Calculated properties

Calculations on the elementary step MoO2F* → MoO2* + F* on Si-covered Mo(110) with 16.9 preadsorbed Si atoms per nm² (in-plane cell area 1.12 nm²) with optB88-vdW//rev-vdW-DF2 (remark: this method puts whole depositions too far uphill; the surface itself rearranges; the layer rearranges into a higher form than its reference, and a lower one may exist; an adsorbed state may be short-lived) yield a reaction energy E_rxn, non-interacting separate adsorbates of -0.38 eV.
With optB88-vdW//rev-vdW-DF2, we obtain for the Langmuir–Hinshelwood step cyclo[CH(O)CH2CH2CHCHCH2CH2CH](a) + O(a) → cyclo[CCH2CH2CH(O)CHCH2CH2CH](a) + OH(a) over Rh(111) (remark: not checked against measurements) a reaction energy E_rxn, non-interacting separate adsorbates of -0.02 eV.
Calculations on the etch step *CuF + *F → CuF2(g) (the Cu is an adatom, and takes F from the terrace) on Cu(111) with 1.1×10¹⁴ F/cm² on its terrace (surface area of 0.88 nm² per cell) with RPBE//r²SCAN+rVV10 (remark: not checked against measurements; the open-shell product is less sure) yield a reaction energy including product desorption of 1.44 eV and a desorption energy of the product molecule of 1.88 eV.
Calculations on the reaction Cl* + H* → HCl(g) (recombinative desorption) at the two atoms of the upper terrace's last dimer (Si-Cl and Si-H) on otherwise clean Si(001)-2×1 with rebonded SB steps (4.73 nm² cell) with r²SCAN+rVV10 (remark: not checked against measurements; other bonds change too; the steps were kept buckled, though a level form with spins is lower in some methods) yield a ΔE_rxn (separated products) of 2.80 eV.
With optB88-vdW//rev-vdW-DF2, we obtain for the reaction Pt(acac)* → Pt(CH3C(O)CHC(CH2)O)* + H* on Pt(111) (acac: acetylacetonate) (remark: this method puts whole depositions too far uphill) a reaction energy E_rxn, non-interacting separate adsorbates of -0.11 eV.
With rev-vdW-DF2//r²SCAN+rVV10, we obtain for the reaction Ge (second layer) + Si (top layer) → Ge (top layer) + Si (second layer) (direct exchange between the top two layers; the two bonded atoms swap places directly, with no adatom or vacancy to help) on clean Si(001)-(2×1) surface, ε_xx = ε_yy = −1.5% (A = 2.29 nm² per surface cell) (remark: not checked against measurements; a bare dimer is flat rather than buckled in some state) a ΔE_rxn of -0.22 eV and a ΔE_r (product at best site found) of -0.39 eV.
Calculations on the decomposition step of surface-bound cyclic C(CHCH3)CHCHCHCH to cyclic C(CHCH2)CHCHCHCH plus adsorbed H on Ir(111) with r²SCAN+rVV10//rev-vdW-DF2 (remark: not checked against measurements) yield a reaction energy E_rxn, non-interacting separate adsorbates of -0.17 eV.
Calculations on the reaction Rh(acac)3* → Rh(acac)2* + acac* on Si-terminated MnP-type RhSi(011) (axes b < a < c) (acac: acetylacetonate) with r²SCAN+rVV10//rev-vdW-DF2 (remark: this method puts whole depositions too far uphill) yield a reaction energy E_rxn, non-interacting separate adsorbates of -3.37 eV.
Calculations on SiCl(CH3)2(ads) → Si(CH3)2(ads) + Cl(ads) on the Ni(111) surface with r²SCAN+rVV10//rev-vdW-DF2 (remark: not checked against measurements) yield a reaction energy E_rxn, non-interacting separate adsorbates of -0.52 eV.
With r²SCAN+rVV10//rev-vdW-DF2, we obtain for the reaction N2* → 2 N* on Si/Ti-terminated C54-TiSi2(131) (axes a < b < c) (remark: not checked against measurements) a reaction energy E_rxn, non-interacting separate adsorbates of -2.70 eV.
Calculations on the elementary step Sc(CH3)I2* + H* → ScI2* + CH4* on Al/Sc-terminated Al3Sc(111) with r²SCAN+rVV10//rev-vdW-DF2 (remark: this method puts whole depositions too far uphill) yield a reaction energy E_rxn, non-interacting separate adsorbates of 0.18 eV.
With optB88-vdW//rev-vdW-DF2, we obtain for *CH3CCHN(CH3)CH3 → *CH3CCN(CH3)CH3 + *H on the Al/Ni-terminated NiAl(110) facet (remark: not checked against measurements) a reaction energy E_rxn, non-interacting separate adsorbates of 0.12 eV.